When the Nb-Pt-Al compound Nb6PtAl [Pm-3, No. 200] is calculated with PET-MAD-S 1.6 (machine-learned potential), the bulk modulus is 146 GPa. We ran MACE-MPA-0 (machine-learned potential) on the Au-In-Sn-Bi compound AuIn2SnBi [P3m1, No. 156] and found that its bulk modulus is 44 GPa. When the Co-Pd-Mn compound Co3PdMn4 [Im-3m, No. 229] is calculated with PET-OMat-S (machine-learned potential), the bulk modulus is 200 GPa. When the Lu-Ag-Sn compound Lu2AgSn [Fm-3m, No. 225] is calculated with PBEsol, the bulk modulus is 78 GPa. When the cesium potassium mercury telluride CsKHgTe [F-43m, No. 216] is calculated with PBEsol, the bulk modulus is 15 GPa. When Cu2ZnSiO4 [C2/m, No. 12] is calculated with SevenNet-l3i5 (machine-learned potential), the bulk modulus is 144 GPa. We ran PBEsol on the Ti-Cu-Al compound TiCu2Al [F-43m, No. 216] and found that its bulk modulus is 137 GPa. We ran PBEsol on the Sc-Hf-Pt compound ScHf2Pt3 [P4/mmm, No. 123] and found that its bulk modulus is 157 GPa. We ran MACE-MPA-0 (machine-learned potential) on the Gd-Co-Ir-Pt compound Gd2CoIr5Pt4 [Immm, No. 71] and found that its bulk modulus is 202 GPa. When the Ti-V compound TiV3 [P4/mmm, No. 123] is calculated with PBEsol, the bulk modulus is 170 GPa. When ordered Sn0.5Ge0.25Si0.25 [Pmm2, No. 25] is calculated with LDA, the bulk modulus is 60 GPa. We ran PBEsol on Cs2Te5 [C2/m] and found that its bulk modulus is 18 GPa. When Al2BSb3 [I-4m2, No. 119] is calculated with PET-OMAD-S (machine-learned potential), the bulk modulus is 62 GPa. We ran PET-OMAD-S+D3(BJ) (machine-learned potential) on the magnesium cadmium zinc selenide MgCd2Zn3Se6 [Pmm2, No. 25] and found that its bulk modulus is 60 GPa. We ran PBEsol on Mo2Ru2CN [Pm, No. 6] and found that its bulk modulus is 325 GPa. We ran PBEsol on RbScGeBr6 [P312] and found that its bulk modulus is 13 GPa. We ran PBEsol on the Zr-Ti-Ru compound ZrTiRu [I4mm, No. 107] and found that its bulk modulus is 162 GPa. When In2Ga2AsSb3 [Pmm2] is calculated with SevenNet-0 (machine-learned potential), the bulk modulus is 40 GPa. When ordered MgGe2Te0.5SSe1.5 [Cm, No. 8] is calculated with PBEsol, the bulk modulus is 60 GPa. We ran PET-MAD-S 1.6 (machine-learned potential) on ordered NaTlSe2.5S0.5 [Cm, No. 8] (remark: doubtful: it relaxed to a cell whose proportions differ from the given one's by over 8%) and found that its bulk modulus is 18 GPa. When ordered Mg0.5Cd0.25Zn0.25Te [P-4m2, No. 115] is calculated with PBEsol, the bulk modulus is 41 GPa. When the sodium gallium chloride Na4GaCl5 [C2/m, No. 12] is calculated with PET-MAD-S 1.6 (machine-learned potential), the bulk modulus is 25 GPa. We ran PET-OMat-S (machine-learned potential) on the Ag-Ga-Sn compound AgGaSn2 [P4/mmm, No. 123] and found that its bulk modulus is 52 GPa. When ordered ReSTe0.25Se0.75 [R3m, No. 160] is calculated with MACE-MPA-0 (machine-learned potential), the bulk modulus is 98 GPa. When the Mo-Pt-Ag compound Mo2Pt3Ag3 [Amm2, No. 38] is calculated with PBEsol, the bulk modulus is 205 GPa. We ran MACE-MPA-0 (machine-learned potential) on the Ti-Au-Al compound TiAuAl2 [P4/mmm, No. 123] and found that its bulk modulus is 133 GPa. When Cu2HgSiSSe3 [Cm, No. 8] is calculated with PBEsol, the bulk modulus is 72 GPa. We ran PBEsol on the Li-Nb-Rh-Ga compound LiNbRhGa [F-43m, No. 216] and found that its bulk modulus is 168 GPa. When the Zr-V-Ag compound ZrVAg [P4/nmm, No. 129] is calculated with PBEsol, the bulk modulus is 126 GPa. When the Hf-Ta-Ni compound Hf2TaNi [P4/mmm, No. 123] is calculated with PBEsol, the bulk modulus is 159 GPa. We ran PBEsol on the barium titanium niobium oxide Ba2TiNbO6 [Fm-3m, No. 225] and found that its bulk modulus is 181 GPa. When ordered Ta0.5Nb1.5WZn [I4mm, No. 107] is calculated with HSE06, the bulk modulus is 191 GPa.